DFT results

rhombohedral ordered Ge0.3Si0.7 [R3m, #160], 1.5 GPa / DFT-PBE / change in cell volume: -1.781 %
hexagonal MgAgP2 [P-6m2, #187], 6 GPa / DFT-PBE / volume: 19.0 A^3/atom
La2ScAlO6 [P4/mmm], at 10 GPa / DFT-PBEsol / lattice constant a: 5.397 Å / unit-cell edge length c: 3.878 Å / density: 6.553 g/cm³ / mean distance to the closest neighbouring atom: 2.032 Å / minimum first-shell coordination distance d_min of Al: 1.822 Å / distance from Al to its farthest first-shell neighbor: 1.939 Å
Cu2ScAlO4 [C2/m] / DFT-PBE (remark: doubtful) / hole effective mass (harmonic mean over directions): 5.740 mₑ
monoclinic GaAl2BN4 [Pm, #6] / PET-OMat-S (machine-learned potential) / wavenumber of the lowest-lying optical phonon at the Brillouin zone centre (negative if imaginary): -132.8 cm-1
trigonal ordered Sc0.25Ga0.5Al0.25N [P3m1, #156], +2.4% isotropic strain within the (0001) plane / DFT-PBE / perpendicular strain ε⊥ along the (0001) normal: -1.665 %
rhombohedral ordered Mg0.5Zn0.5O [R3m, #160], ε_biax = -4.5% in the (0001) plane, all other strains zero / DFT-PBE (remark: without LO-TO splitting) / top zone-centre optical mode: 600 cm-1
trigonal LiZnAlF6 [P312, #149] / PET-MAD-S 1.6 (machine-learned potential) / arithmetic mean of the Voigt and Reuss shear moduli: 49.94 GPa / Young's modulus E in the Hill approximation: 128.2 GPa / elastic stiffness constant C11: 165.8 GPa / elastic stiffness constant C12: 65.85 GPa / elastic stiffness constant C13: 67.82 GPa / elastic stiffness constant C33: 152.3 GPa
trigonal ZrTa3Nb4N8 [P3m1, #156], -1% isotropic strain within the (0001) plane / rev-vdW-DF2 / calculated band-gap energy: 0.00 eV
LaAs3O8 [Cm] / LAK / conduction-band effective mass: 1.36 mₑ
monoclinic CuZr [Cm, #8], +3% isotropic strain within the (010) plane / DFT-PBEsol / lattice constant a: 6.628 Å / b lattice parameter: 7.910 Å / unit-cell edge length c: 5.460 Å / density: 7.410 g/cm³ / mean distance to the closest neighbouring atom: 2.601 Å / minimum first-shell coordination distance d_min of Zr: 2.681 Å [experimental value: unstrained CuZr (amorphous, metallic glass): density = 7.33 g/cm³]
monoclinic FeCoNi [P2/m, #10], -1.6% uniaxial strain parallel to [001] / DFT-PBEsol / calculated band-gap energy: 0.00 eV
cubic Li2Mg [Fd-3m, #227] / MACE-MPA-0 (machine-learned potential) / bulk modulus K: 21 GPa
tetragonal ordered Sn0.5Ge0.5C3 [P-42m, #111] / GFN1-xTB (tight binding) (remark: without LO-TO splitting) / top zone-centre optical mode: 1014 cm-1
trigonal ordered HgS0.5Te0.5 [P3m1, #156], lattice fixed to that of Cd2STe / PET-MAD-S 1.6+D3(BJ) (machine-learned potential) / arithmetic mean of the Voigt and Reuss shear moduli: 12.91 GPa / Young's modulus E in the Hill approximation: 35.80 GPa / elastic stiffness constant C11: 69.36 GPa / elastic stiffness constant C12: 45.12 GPa / elastic stiffness constant C13: 39.51 GPa / elastic stiffness constant C33: 86.99 GPa
Mg5ZnO6 [C2/m], +2% biaxial strain in the (001) plane / DFT-PBE / lattice constant a: 10.19 Å / b lattice parameter: 3.076 Å / unit-cell edge length c: 8.435 Å / density: 3.933 g/cm³ / mean distance to the closest neighbouring atom: 2.104 Å / minimum first-shell coordination distance d_min of O: 2.095 Å